DFT results

Crystal, Space group, System, Theory, Remark, Result
Au8AgZn6, "R-3, no. 148", "(10-11) slab, 11.9 Å slab", r²SCAN+SOC, -, DOS near EF (about ±0.2 eV) 0.270 states/eV per atom
RhPt2Al3, P4/mmm, "(110) surface, 10.3 Å film", optB88-vdW, -, DOS near EF (about ±0.2 eV) 0.304 states/eV per atom
Ru2PtNi, "R3m, no. 160", "(11-20) slab, 8.0 Å slab", SOGGA, -, DOS near EF (about ±0.2 eV) 1.512 states/eV per atom
SrMg2InSn, "I4mm, no. 107", "(100) slab, 9.3 Å slab", PBEsol, doubtful, DOS near EF (about ±0.2 eV) 0.371 states/eV per atom
WIr2Al, -, "(110) film, about 10 Å thick, with Ag for the outermost Al", r2SCAN, -, DOS near EF (about ±0.2 eV) 0.558 states/eV per atom
TaW4Mo4, "I4/mmm, no. 139", "(100) slab, 18.9 Å slab", r2SCAN, -, DOS near EF (about ±0.2 eV) 0.657 states/eV per atom
SnAsSe3, P63mc, "sheet, 3 layers", HSE06+D3(BJ), -, DOS near EF (about ±0.2 eV) 0.413 states/eV per atom
Au6AgIn2, "P42/mnm, no. 136", "(100) slab, 4.4 Å slab", r2SCAN, doubtful, DOS near EF (about ±0.2 eV) 0.214 states/eV per atom
Ti3RhPt2, -, "thin (110)-oriented layer, ~8 Å thick ({110} of the parent tetragonal lattice), outermost Pt replaced by Au", r2SCAN, -, DOS near EF (about ±0.2 eV) 1.176 states/eV per atom
PdNiF2, "R-3m, no. 166", "(11-20) slab, 7.1 Å slab", r2SCAN, -, DOS near EF (about ±0.2 eV) 0.591 states/eV per atom; spin polarisation near the Fermi level -43.15 %; largest local spin magnetic moment μ_spin 1.648 μ_B
La2AuZnSi2, "P-6m2, no. 187", "(11-20) slab, 8.5 Å slab", PBEsol, -, DOS near EF (about ±0.2 eV) 0.745 states/eV per atom
Lu2Cu2In, "P4/mbm, no. 127", "(100) slab, 7.2 Å slab", HSE06, doubtful, DOS near EF (about ±0.2 eV) 0.638 states/eV per atom
Fe7Co, "I4/mmm, no. 139", -, MS0, -, DOS near EF (about ±0.2 eV) 0.782 states/eV per atom; spin polarisation near the Fermi level 1.99 %; largest local spin magnetic moment μ_spin 2.582 μ_B
La2GaTe, Cmcm, -, r2SCAN, -, DOS near EF (about ±0.2 eV) 0.657 states/eV per atom
Ti6CuTe2, "P-62m, no. 189", "(10-10) slab, 6.1 Å slab", PBEsol, -, DOS near EF (about ±0.2 eV) 1.776 states/eV per atom
SrAu4CuGa2, "R-3m, no. 166", -, HSE06, -, DOS near EF (about ±0.2 eV) 0.328 states/eV per atom